{"compound": "Pt(110)/monoclinic Ga2O3(100) interface", "method": "r²SCAN+rVV10", "remark": "this method failed a lab check: work of separation", "work of separation [J/m²]": 1.09}
{"compound": "CaCN2(11-20)/Ga2Se3(010) interface", "method": "r²SCAN+rVV10", "work of separation [J/m²]": 0.729, "shortest distance across [Å]": 1.94, "interface dipole [eV]": -1.33}
{"compound": "cubic CdSe(111)A/RbHoSe2(0001) interface, fit 2", "method": "r²SCAN+rVV10", "work of separation [J/m²]": 0.445, "shortest distance across [Å]": 2.74, "interface dipole [eV]": 3.01}
{"compound": "Mo(110)–rock salt-structured TiC(001) interface", "method": "r²SCAN+rVV10", "work of separation [J/m²]": 3.89, "work of adhesion (at most twice the metal's surface energy) [J/m²]": 3.89, "contact angle [degrees]": 81.2, "spacing [Å]": 1.54}
{"compound": "Pm-3m PrCd(100) on I-42m Ag2BaGeS4(110)", "method": "r²SCAN+rVV10", "remark": "this method failed a lab check: work of separation", "work of separation [J/m²]": 2.62}
{"compound": "Pm-3m CoAl(100) on Fm-3m MgO(100)", "method": "r²SCAN+rVV10", "remark": "this method failed a lab check: work of separation", "work of separation [J/m²]": 1.55}
{"compound": "ZnCl2(100)/ZnSiN2(100) interface, fit 2", "method": "r²SCAN+rVV10", "work of separation [J/m²]": 1.28, "shortest distance across [Å]": 1.87, "interface dipole [eV]": -0.700}
{"compound": "bcc W(110)/ZrSiO4(110) interface", "method": "r²SCAN+rVV10", "remark": "this method failed a lab check: work of separation", "work of separation [J/m²]": 1.73}
{"compound": "Sn(100)–BaO-ended cubic perovskite-structured BaZrO3(001) interface", "method": "r²SCAN+rVV10", "remark": "this method failed a lab check: a work of adhesion's change between two substrates", "work of separation [J/m²]": 0.640, "work of adhesion (at most twice the metal's surface energy) [J/m²]": 0.644, "contact angle [degrees]": 85.2}
{"compound": "AgTcO4(001)/Si(100) interface", "method": "r²SCAN+rVV10", "work of separation [J/m²]": 2.57, "shortest distance across [Å]": 1.62, "interface dipole [eV]": 0.743}
{"compound": "Fe(110)/trigonal Si3N4(10-10) interface", "method": "r²SCAN+rVV10", "remark": "this method failed a lab check: work of separation", "work of separation [J/m²]": 2.98}
{"compound": "P-3m1 CaMg2N2(0001) on F-43m GaN(110)", "method": "r²SCAN+rVV10", "work of separation [J/m²]": 1.87, "shortest distance across [Å]": 1.99, "interface dipole [eV]": -2.36}